Computed values

When In4GaAlAs6 [Cm] (+1.6% (001) biaxial strain) is calculated with GGA-PBEsol, the calculated energy band gap is 0.0 eV.

When ZrSnSe2S2 [P-4] ((110)-plane biaxial strain: +2.4%, cell clamped out of plane) is calculated with r²SCAN, the calculated energy band gap is 1.3 eV.

We ran HSE12 on Mo16AgAu [C2/m] (+1.6% [100] uniaxial strain, lateral dimensions fixed) and found that its calculated energy band gap is 0.0 eV.

We ran vdW-DF2 on CdCoO2 [P4/mmm] and found that its calculated energy band gap is 0.0 eV.

When C7H7NO3S [P-1] is calculated with HSE06+D3, the calculated energy band gap is 3.0 eV.

We ran RS-DDH on ordered Cs2CaCl2I0.5Br1.5 [Amm2] (under uniaxial strain of +0.5% in the [010] direction) and found that its calculated energy band gap is 6.9 eV.

When PbMgSeTe [P2/m] is calculated with SOGGA (remark: doubtful: the gap is so narrow that the bands may be crossed or inverted), the calculated energy band gap is 0.1 eV.

When TiSn4S10 [P-3m1] is calculated with HSE, the calculated energy band gap is 1.3 eV.

We ran HSE on Rb2LiCrI6 [P-3m1] ((0001)-plane biaxial strain: -2.25%, cell clamped out of plane) and found that its calculated energy band gap is 1.8 eV.

When Nb3TeBr7 [P3m1] (on the lattice of Nb3TeI7) is calculated with HSE06+D3(BJ), the calculated energy band gap is 1.5 eV.

We ran GGA-PBEsol on ordered BaCoSi0.25Ge0.75 [I4mm] ((001)-plane biaxial strain: +1%, cell clamped out of plane) and found that its calculated energy band gap is 0.0 eV.

We ran MS1 on Ni3Cu2Co2 [C2/m] and found that its calculated energy band gap is 0.0 eV.

When BaNiO3 [P63mc] (+1.5% (0001) biaxial strain) is calculated with PBEsol+DMFT, the calculated energy band gap is 1.9 eV.

When InAl3BSb5 [R3m] is calculated with HSE, the calculated energy band gap is 0.0 eV.

When Ti3FeO6 [Cmc21] is calculated with GW (G0W0@r2SCAN), the calculated energy band gap is 0.4 eV.

When AgGe2P3 [Imm2] is calculated with r2SCAN-L, the calculated energy band gap is 0.0 eV.

When BaAgPbGa2 [Imm2] is calculated with r²SCAN, the calculated energy band gap is 0.0 eV.

We ran rev-vdW-DF2 on La2GeI2 [R-3m] (at 4 GPa) and found that its calculated energy band gap is 0.2 eV.

We ran HSE on ZrGeSi4N8 [I-4] and found that its calculated energy band gap is 4.0 eV.

We ran HSE on ScAgSe2 [P-421m] (using the TmAgSe2 cell parameters) and found that its calculated energy band gap is 1.5 eV.

When ordered Sn0.5Ge0.5Pb2 [P-3m1] is calculated with HSE12, the calculated energy band gap is 0.0 eV.

When Ti2Ag [I4/mmm] (under uniaxial strain of -2.25% in the [001] direction) is calculated with r2SCAN+D3(BJ), the calculated energy band gap is 0.0 eV.

We ran LDA on CsMg4N2As [P4/mmm] and found that its calculated energy band gap is 0.4 eV.

We ran r²SCAN on HfNb3C2P2 [P3m1] (on the lattice of TiNb3C2P2) and found that its calculated energy band gap is 0.0 eV.